[HSE06 on r2SCAN+rVV10 geometries] vacuum-separated ZrO2 (011) slab containing 8 cation planes and constructed from the non-centrosymmetric orthorhombic structure (space group Pca2_1), polarization along c, 2 OH⁻ adsorbed on the positive surface and 2 H⁺ on the negative surface per 38 Å² cell (remark: not checked against measurements; the bare film is only metastable; it may have no barrier to the lower form; sensitive to the arrangement of H; only metastable): ionization potential change ΔI compared with the bare slab (bulk valence band top to vacuum level, both faces averaged) = -0.71 eV
[HSE06] baddeleyite-type hafnium oxide, yttrium-yttrium pair (Y_Hf–Y_Hf), charge -1, spin 1/2, about C1 symmetry, nucleus: O with 1 Hf at 2.09 Å and 2 Y at 2.26 to 2.33 Å, with the most spin (remark: a lower, rearranged state exists): p-projected spin magnetization within the atom's PAW sphere = 0.656 electrons